DFT results

Na$_4$HClBr$_2$ [#10] by WC => computed electronic band gap 3.81 eV
Sr2CdO2I2 [C2/m] by RS-DDH => computed electronic band gap 4.60 eV
A15 niobium-three-tin [#223], (110) in-plane biaxial strain of -2% by HSE => computed electronic band gap 0.00 eV; vs measured: unstrained Nb3Sn (A15, Pm-3n): band gap 0 eV (a metal, no gap)
Cu$_2$ZnVS$_4$ [#82], with the lattice vectors of Cu$_2$ZnSnS$_4$ by r²SCAN => computed electronic band gap 0.00 eV